Calculated properties

When Au2Ga2Te3Se [C2] ((001) in-plane biaxial strain of -2.4%) is calculated with SevenNet-l3i5 (machine-learned potential), the energy relative to the unstrained cell is 5.161 meV/atom and the mean in-plane stress, positive in tension is -1.147 GPa. We ran MS-B86bl on CaZr2TeO8 [Cmmm] and found that its energy of formation is -2.48 eV per atom. When CsRbKAt3 [C2/m] is calculated with PBEsol, the bulk modulus is 10 GPa. We ran LDA on NbTi2C2 [R-3m] and found that its volume is 12.0 Å³ per atom. We ran optB88-vdW on lead diselenide [I4/mcm] (+0.75% strain applied along the [100] axis) (remark: without LO-TO splitting) and found that its top optical phonon is 246 cm⁻¹. We ran PBEsol on SnGeCO6 [P312] and found that its hole mass (harmonic mean over directions) is 2.428 m_e. We ran PBEsol on MnFePt2Ni4 [C222] and found that its density of states within about 0.4 eV of the Fermi level is 1.258 states/eV per atom, its spin polarisation near the Fermi level is -8.29 %, its shear modulus (Hill average) is 94.26 GPa, its Young's modulus (Hill average) is 245.9 GPa, its highest zone-centre vibration of the computed cell is 276.0 cm⁻¹ and its largest spin moment on one atom is 3.051 μB. When Ti3W3Ge2Si [P-62m] is calculated with rMS-RPBEl, the volume is 15.4 Å³ per atom. We ran QSGW on Cl [P21/c] (at 1.5 GPa) and found that its calculated smallest direct gap is 5.804 eV. When La4Ti3O12 [R-3] ((0001) in-plane biaxial strain of +1.5%) is calculated with PBEsol, the lowest optical phonon at the zone centre (negative if imaginary) is 81.22 cm⁻¹, the mean electronic relative permittivity is 6.098, the long-wavelength refractive index (mean over directions) is 2.470 and the birefringence (extraordinary less ordinary index) is -0.182. When Cd2ZnSe2Te [P3m1] is calculated with r2SCAN, the calculated smallest direct gap is 1.034 eV. We ran LDA on PtIr2Cu [P4/mmm] and found that its volume is 13.4 Å³ per atom. We ran r2SCAN on Sc4PAsBi2 [P2/m] (at 1 GPa) and found that its volume is 22.8 Å³ per atom. We ran r2SCAN+SOC on HfZrCuZn [P4mm] (constrained to the HfZrPdZn lattice) and found that its density of states within about 0.2 eV of the Fermi level is 1.073 states/eV per atom and its mean Fermi velocity is 2.098 10⁵ m/s. We ran SevenNet-0 (machine-learned potential) on Cs2PbF6 [P-3m1] and found that its energy of formation is -2.42 eV per atom. When InGa2AlSb4 [I-4] (+3% strain applied along the [110] axis) is calculated with PBEsol (remark: without LO-TO splitting), the top optical phonon is 294 cm⁻¹. When KAlSnO4 [I-4] is calculated with SOGGA11, the mean electron mass is 0.57 electron masses. We ran vdW-DF-cx on AgI3 [R-3m] (remark: doubtful: it relaxed to a cell whose proportions differ from the given one's by over 8%) and found that its lowest optical phonon at the zone centre (negative if imaginary) is 29.07 cm⁻¹. When gamma-titanium aluminide [P4/mmm] is calculated with r2SCAN, the volume is 16.1 Å³ per atom. We ran PBEsol on Ba2HfTaO6 [Fm-3m] and found that its lowest optical phonon at the zone centre (negative if imaginary) is 108.1 cm⁻¹, its electron-phonon coupling constant λ is 0.202 and its electrons' mean free path at 300 K is 14.35 nm. When EuSb2O4I [P4/mmm] is calculated with HSE06, the lowest optical phonon at the zone centre (negative if imaginary) is 48.00 cm⁻¹. We ran r2SCAN on Cu2HgSnSe2Te2 [Fmm2] (-0.5% uniaxial strain along [010]) and found that its lattice constant a is 8.537 Å, its lattice constant b is 8.599 Å, its lattice constant c is 11.94 Å, its density is 6.512 g/cm³, its mean distance to the nearest neighbour is 2.531 Å and its shortest distance from Cu to its first shell of neighbours is 2.447 Å. We ran r2SCAN+SOC on Y2HfTi3Ir4 [C222] (-1.6% strain applied along the [100] axis) and found that its calculated band gap is 0.00 eV. When ZrSnO4 [Cmmm] is calculated with PBEsol, the volume is 12.5 Å³ per atom. We ran HISS on In3Ga2N4As [R3m] (+2.25% strain applied along the [0001] axis) and found that its calculated band gap is 0.00 eV. When In2Ge2Ga2Te5Se [Amm2] is calculated with HISS (remark: doubtful: the cell and its end members may not have kept one structure), the energy of mixing from InGeGaTe3 and InGeGaSe3 in the I4mm structure is 12.82 meV/atom. We ran LDA on ordered Hg0.25Cd0.75O [Pmmm] (remark: without LO-TO splitting) and found that its top optical phonon is 388 cm⁻¹. When Pb2Cd3STe4 [R3m] is calculated with PET-OMAD-S (machine-learned potential), the volume is 36.5 Å³ per atom. When HfV3S3Se5 [Pm] (constrained to the HfPt3S3Se5 lattice) is calculated with HISS, the calculated band gap is 0.00 eV. When In5N4P [R3m] ([0001] axis strained by -2.25%, remaining dimensions unchanged) is calculated with r2SCAN, the mean distance to the nearest neighbour is 2.177 Å, the shortest distance from N to its first shell of neighbours is 2.127 Å and the longest distance from N to its first shell of neighbours is 2.195 Å. We ran HSE03 on ScNi4Al [Cmmm] and found that its calculated band gap is 0.00 eV. When W5Al [P4/mmm] (constrained to the Cr5Al lattice) is calculated with PBEsol (remark: without LO-TO splitting), the top optical phonon is 489 cm⁻¹.